Calculated properties

amorphous SiO2 with 4.1 OH per nm², surface O atom (bonded to H, and to F of the adsorbate; accepting an H bond from O, donating an H bond to O; 0.8 Å below the adsorbate-free surface's top heavy atom) beside reacted F2 (split into F (on Si) and FHO (with OH from the slab, with no bond to the surface)), coverage 0.69 per nm² / r2SCAN+rVV10 (remark: one small patch, and a learned potential made the glass; the surface is metastable, as it has a lower form; other products may be lower) / bond distance R(O–H): 0.98 Å / r(O_surf–F_ads): 1.43 Å / d(H···O) of the donated H-bond: 1.98 Å / hydrogen-bond distance to the H of the donor O–H group: 2.05 Å